## gaseous GeMeI⁺, doublet, cation of: iodo(methyl)germanium
ωB97X-D3(BJ) results
charge on the Ge atom from Hirshfeld population analysis (HPA): 0.61 e
Hirshfeld charge on the CH₃ ligand: 0.16 e
charge on the I atom from Hirshfeld population analysis (HPA): 0.24 e
Hirshfeld spin density on Ge: 0.56
Hirshfeld spin population on CH₃: 0.21
Hirshfeld spin density on I: 0.23

## gaseous GeH2Ph⁺, singlet, cation of: dihydrido(phenyl)germanium
ωB97X-D3(BJ) results
charge on the Ge atom from Hirshfeld population analysis (HPA): 0.68 e
net Hirshfeld charge on each monatomic H ligand of the central Ge: 0.02 e
Hirshfeld charge on the phenyl ligand: 0.29 e

## gaseous GeHF3⁺, doublet, cation of: trifluorogermane
ωB97X-D3(BJ) results
charge on the Ge atom from Hirshfeld population analysis (HPA): 0.98 e
charge on the H atom from Hirshfeld population analysis (HPA): 0.28 e
Hirshfeld charge per F atom: -0.08 e
Hirshfeld spin density on Ge: 0.20
Hirshfeld spin density on H: 0.63
Hirshfeld spin population per F atom: 0.06

## gaseous GeHCl, name: chlorogermylene
ωB97X-D3(BJ) results
charge on the Ge atom from Hirshfeld population analysis (HPA): 0.30 e
charge on the H atom from Hirshfeld population analysis (HPA): -0.10 e
charge on the Cl atom from Hirshfeld population analysis (HPA): -0.20 e

## gaseous GeMeBr⁺, doublet, cation of: bromo(methyl)germanium
ωB97X-D3(BJ) results
charge on the Ge atom from Hirshfeld population analysis (HPA): 0.68 e
Hirshfeld charge on the CH₃ ligand: 0.19 e
charge on the Br atom from Hirshfeld population analysis (HPA): 0.13 e
Hirshfeld spin density on Ge: 0.58
Hirshfeld spin population on CH₃: 0.25
Hirshfeld spin density on Br: 0.17

## gaseous GeH3(SiMe3)⁺, doublet, cation of: (trimethylsilyl)germane
ωB97X-D3(BJ) results
charge on the Ge atom from Hirshfeld population analysis (HPA): 0.41 e
net Hirshfeld charge on each monatomic H ligand of the central Ge: 0.00 e
Hirshfeld charge on the trimethylsilyl ligand: 0.59 e
Hirshfeld spin density on Ge: 0.46
Hirshfeld ρ<sub>s</sub> per terminal H at the central Ge: 0.03
Hirshfeld spin population on the trimethylsilyl ligand: 0.45

## gaseous GeMe(vinyl)⁺, doublet, cation of: methyl(vinyl)germanium
ωB97X-D3(BJ) results
charge on the Ge atom from Hirshfeld population analysis (HPA): 0.69 e
Hirshfeld charge on the CH₃ ligand: 0.13 e
q<sub>Hirshfeld</sub>(vinyl): 0.18 e
Hirshfeld spin density on Ge: 0.69
Hirshfeld spin population on CH₃: 0.16
net spin population on the vinyl moiety from Hirshfeld partitioning: 0.14

## gaseous GeFI2, name: fluorodiiodogermyl radical
ωB97X-D3(BJ) results
charge on the Ge atom from Hirshfeld population analysis (HPA): 0.33 e
charge on the F atom from Hirshfeld population analysis (HPA): -0.23 e
Hirshfeld charge per I atom: -0.05 e
Hirshfeld spin density on Ge: 0.52
Hirshfeld spin density on F: 0.06
Hirshfeld spin population per I atom: 0.21

## gaseous GeH2(CO)⁺, doublet, cation of: carbonyldihydridogermanium
ωB97X-D3(BJ) results
charge on the Ge atom from Hirshfeld population analysis (HPA): 0.57 e
Hirshfeld charge per H atom: 0.04 e
q<sub>Hirshfeld</sub>(CO): 0.35 e
Hirshfeld spin density on Ge: 0.76
Hirshfeld spin population per H atom: 0.07
Hirshfeld spin on the bound CO: 0.11

## gaseous GeCl⁺, singlet, cation of: chlorogermylidyne radical
ωB97X-D3(BJ) results
charge on the Ge atom from Hirshfeld population analysis (HPA): 0.91 e
charge on the Cl atom from Hirshfeld population analysis (HPA): 0.09 e

## gaseous GeMe(NMe2), name: (dimethylamido)(methyl)germanium
ωB97X-D3(BJ) results
charge on the Ge atom from Hirshfeld population analysis (HPA): 0.21 e
Hirshfeld charge on the CH₃ ligand: -0.13 e
Hirshfeld partial charge of the N(CH3)2 ligand: -0.08 e

## gaseous GeCl2(py)⁻, doublet, anion of: dichloro(pyridine)germanium
ωB97X-D3(BJ) results
charge on the Ge atom from Hirshfeld population analysis (HPA): 0.12 e
Hirshfeld charge per Cl atom: -0.33 e
Hirshfeld charge on the pyridine ligand: -0.46 e
Hirshfeld spin density on Ge: 0.02
Hirshfeld spin population per Cl atom: 0.01
Hirshfeld spin population on the pyridine ligand: 0.96

## gaseous GeMe3(NC4H8), name: trimethyl(pyrrolidino)germane
ωB97X-D3(BJ) results
charge on the Ge atom from Hirshfeld population analysis (HPA): 0.44 e
least positive methyl ligand charge (Hirshfeld): -0.10 e
q<sub>max</sub> (Hirshfeld, single CH3 ligand): -0.09 e
Hirshfeld charge on the pyrrolidino ligand: -0.16 e

## gaseous GeFI⁻, doublet, anion of: fluoroiodogermylene
ωB97X-D3(BJ) results
charge on the Ge atom from Hirshfeld population analysis (HPA): -0.20 e
charge on the F atom from Hirshfeld population analysis (HPA): -0.35 e
charge on the I atom from Hirshfeld population analysis (HPA): -0.45 e
Hirshfeld spin density on Ge: 0.86
Hirshfeld spin density on F: 0.06
Hirshfeld spin density on I: 0.08

## gaseous GeCl4⁺, doublet, cation of: germanium tetrachloride
ωB97X-D3(BJ) results
charge on the Ge atom from Hirshfeld population analysis (HPA): 0.52 e
minimum Hirshfeld charge on a single Cl atom: 0.05 e
maximum Hirshfeld atomic charge q<sub>max</sub>(Cl): 0.19 e
Hirshfeld spin density on Ge: 0.01
minimum Cl atomic spin population (Hirshfeld): 0.00
highest Hirshfeld atomic spin density on any Cl atom: 0.50

## gaseous GeF2Br2⁻, doublet, anion of: dibromodifluorogermane
ωB97X-D3(BJ) results
charge on the Ge atom from Hirshfeld population analysis (HPA): 0.29 e
Hirshfeld charge per F atom: -0.29 e
Hirshfeld charge per Br atom: -0.35 e
Hirshfeld spin density on Ge: 0.40
Hirshfeld spin population per F atom: 0.03
Hirshfeld spin population per Br atom: 0.27

## gaseous GeH2(C2H4), name: (ethylene)dihydridogermanium
ωB97X-D3(BJ) results
charge on the Ge atom from Hirshfeld population analysis (HPA): 0.07 e
net Hirshfeld charge on each monatomic H ligand of the central Ge: -0.09 e
Hirshfeld charge on the C2H4 ligand: 0.11 e

## gaseous GeMe(CF3)⁺, doublet, cation of: methyl(trifluoromethyl)germanium
ωB97X-D3(BJ) results
charge on the Ge atom from Hirshfeld population analysis (HPA): 0.74 e
Hirshfeld charge on the CH₃ ligand: 0.16 e
Hirshfeld charge of the trifluoromethyl group: 0.10 e
Hirshfeld spin density on Ge: 0.63
Hirshfeld spin population on CH₃: 0.15
Hirshfeld ρ<sub>spin</sub>(CF3): 0.23

## gaseous Ge(SiMe3)Cl3, name: trichloro(trimethylsilyl)germane
ωB97X-D3(BJ) results
charge on the Ge atom from Hirshfeld population analysis (HPA): 0.31 e
Hirshfeld charge on the trimethylsilyl ligand: 0.18 e
Hirshfeld charge per Cl atom: -0.16 e

## gaseous Ge(NH2)4⁺, doublet, cation of: tetraaminogermane
ωB97X-D3(BJ) results
charge on the Ge atom from Hirshfeld population analysis (HPA): 0.65 e
Hirshfeld charge of the most electron-rich amido ligand: 0.00 e
highest Hirshfeld charge on an NH2 ligand: 0.18 e
Hirshfeld spin density on Ge: 0.01
lowest Hirshfeld group spin population among the amido ligands: 0.00
max. Hirshfeld spin on one NH2 ligand: 0.49

## gaseous GeF(OH)⁺, doublet, cation of: fluoro(hydroxo)germanium
ωB97X-D3(BJ) results
charge on the Ge atom from Hirshfeld population analysis (HPA): 1.01 e
charge on the F atom from Hirshfeld population analysis (HPA): -0.10 e
net Hirshfeld charge of the hydroxide ligand: 0.09 e
Hirshfeld spin density on Ge: 0.60
Hirshfeld spin density on F: 0.13
Hirshfeld spin population on the hydroxo ligand: 0.26

## gaseous GeF4(OH2), name: aquatetrafluorogermanium
ωB97X-D3(BJ) results
charge on the Ge atom from Hirshfeld population analysis (HPA): 0.68 e
minimum Hirshfeld charge on a single F atom: -0.22 e
maximum Hirshfeld atomic charge q<sub>max</sub>(F): -0.21 e
Hirshfeld charge on the aqua ligand: 0.21 e

## gaseous GeMe3(NCO)⁻, doublet, anion of: (isocyanato)trimethylgermane
ωB97X-D3(BJ) results
remark: the ion is at best metastable
charge on the Ge atom from Hirshfeld population analysis (HPA): 0.40 e
net Hirshfeld charge of each methyl (CH3) ligand: -0.17 e
Hirshfeld charge on the isocyanato ligand: -0.90 e
Hirshfeld spin density on Ge: 0.05
Hirshfeld N<sub>α</sub> − N<sub>β</sub> for each methyl ligand: 0.02
Hirshfeld spin population on the isocyanato ligand: 0.91

## gaseous Ge(NMe2)⁻, triplet, anion of: (dimethylamido)germanium
ωB97X-D3(BJ) results
remark: a ground state's spin is unsure
charge on the Ge atom from Hirshfeld population analysis (HPA): -0.54 e
Hirshfeld partial charge of the N(CH3)2 ligand: -0.46 e
Hirshfeld spin density on Ge: 1.72
spin population (Hirshfeld) on N(CH3)2: 0.28